DFT results

Mo-site W (next to 4 Mo and 12 Ru) in Ti3Mo3Ru7 [R3m, rhombohedral] (1 in 12) was studied in HSE06, where its ΔE_sub equals -0.8 eV. Within r²SCAN, Cu-site Pt in stannite-type Cu2HgGeS4 (1 in 8) is found to have a ΔE_sub of 1.8 eV. Pb substituting for Sb in BaAgSbSe3 [P21/m] (1 in 4) was studied in PBEsol+D3(BJ) (remark: doubtful: it includes the strain energy of another functional's geometry), where its ΔE_sub equals 0.4 eV. Within r²SCAN, S substituting for O in H2Cu3O2F4 [P21/c] (1 in 8) (remark: not the ground state) is found to have a ΔE_sub of 2.8 eV. In-site Cd in Ca2PdIn [P4/mmm, tetragonal] (1 in 8) was studied in HSE06, where its ΔE_sub equals 0.2 eV. Si-site Pb (site 2 of 2) in SiSe2 [P21/c, monoclinic] (1 in 8) was studied in PET-OMAD-S (machine-learned potential) (remark: doubtful: it includes the strain energy of another functional's geometry), where its ΔE_sub equals 1.4 eV. Within PBEsol, In substituting for Ga in Rh7Ga [Fm-3m] (1 in 4) is found to have a ΔE_sub of 0.7 eV. Within LDA, Pt substituting for Pd (next to 2 Al, 7 Pd and 4 Sc) in Sc2Pd5Al [Pbam] (1 in 20) (remark: doubtful: it includes the strain energy of another functional's geometry) is found to have a ΔE_sub of -0.5 eV.